Computed values

DFT-r2SCAN run on CaNi2B2 (C2/c) finished: single-crystal elastic constant C46 = -13.7 GPa
r2SCAN+rVV10 run on Tl2HfO3 (P21/m) finished: b-axis electron effective mass = 0.14 mₑ, electron effective mass along a direction 5° from [001] = 0.46 mₑ, effective mass of electrons at an angle of 5° to the normal of the (100) plane = 1.2 mₑ